Simulation summary

## ordered Hg0.5Zn0.5S (P3m1), (11-20) surface, 7.9 Å film
PET-MAD-S 1.6 (machine-learned potential) results
surface formation energy: 0.3 J m⁻²

## TiMoN2 (P-3m1), neutral antisite Ti on the Mo sublattice (Ti_Mo), under +0.5% of biaxial strain in the (0001) plane, 36-atom cell, from the pure elements
rev-vdW-DF2 results
remark: doubtful: it includes the strain energy of another functional's geometry
defect formation energy: -1.9 eV